Formula; Symmetry; System; Theory; Remark; Smallest-magnitude principal value of the ⁷⁵As hyperfine tensor [MHz]; ⁷⁵As hyperfine principal component A2 (ordered by magnitude) [MHz]; Largest-magnitude principal value of the ⁷⁵As hyperfine tensor [MHz]
zinc-blende GaAs; F-43m; Cr on Ga's site, charge 0, spin 3/2, about C3v symmetry, nucleus: As with 3 Ga at 2.44 to 2.47 Å and 1 Cr at 2.46 Å, 2.46 Å from the atom with the most spin, mean of 3 alike; HSE06; "the isotropic part lacks core polarization; in a test radical the isotropic part was over 25% off the all-electron value"; -33.1; -36.3; -86.4